Simulation summary

Ga5Al3P5As3 (Pm), S substituting for P (site 5 of 5), 1 in 10 by r2SCAN meta-GGA => cell length a 7.984 Å, unit-cell parameter b 3.908 Å, cell parameter along the c axis 11.12 Å, average nearest-neighbor distance at the 4-coordinate dopant site 2.454 Å, change in average atomic volume 0.358 %
GaCu4Pd7 (P-3m1, #164) by DFT (PBEsol) (remark: without LO-TO splitting) => maximum zone-center phonon frequency (no LO-TO splitting) 244 cm-1